r²SCAN+rVV10 gives initially bare NbN(100) after substitution of 1.3 N/nm² by O (0.78 nm² cell) (remark: a rebuilt layer, which a real surface needn't reach; from a provisional projection) a ⟨ICOHP⟩ of intact Nb–N back bonds, before modification, surface Nb sites taking up 1 added O of -3.57 eV and a final-state average ICOHP of the unbroken back bonds to N of surface Nb atoms having 1 added O neighbors of -3.59 eV.